Crystal; Symmetry; System; lab value; Method; Result
La2Sn2O7; Fd-3m; -; band gap = 4.3 eV (pyrochlore); optPBE-vdW; "calculated widest gap near the Fermi level 3.018 eV; calculated gap between filled and empty levels 3.018 eV"
Mo4 Ta5; P-3m1, #164; Hf_{Ta} (site 3 of 3), 1 in 20; -; DFT (r2SCAN); density of states within about 0.4 eV of the Fermi level 0.814 states/eV per atom
Cr5 Mo4; I4/mmm, #139; V_{Cr}^{0} (14-fold site), 27-atom cell; -; hybrid DFT (HSE06); density of states within about 0.4 eV of the Fermi level 0.524 states/eV per atom
Hf1 O4 V1; C2/m, #12; (100) facet, 18.1 Å film; -; hybrid DFT (HSE06); calculated band gap 3.0 eV